r2SCAN gives an O atom (bonded to 3 In; 2.89 Å from the defect) at an O vacancy (charge +2; the missing O was bonded to 3 In and 1 Ga; nearest metals Ga at 2.1 Å, In at 2.3 Å, In at 2.6 Å, In at 2.6 Å and Ga at 3.3 Å) in a-InGaZnO$_{4}$ at a low density of 5.53 g/cm³ (remark: such values missed their lab check; a learned potential made the glass; includes a lasting rearrangement of the glass) a ¹⁷O C_Q of 2.73 MHz and a quadrupole asymmetry parameter η of 0.14.

HSE06 on r2SCAN geometries predicts that an O atom (bonded to 1 Ga and 2 Zn; 3.73 Å from the defect) at an O vacancy holding two H (charge +2; as one H on metal and a hydroxyl; the missing O was bonded to 3 Ga; nearest metals Ga at 1.6 Å, Ga at 2.0 Å, Ga at 2.7 Å, Ga at 3.4 Å and Ga at 3.4 Å) in amorphous Ga-Zn oxide (Ga:Zn = 2:1) (remark: such values missed their lab check; a learned potential made the glass; includes a lasting rearrangement of the glass) has a ¹⁷O C_Q of 5.24 MHz.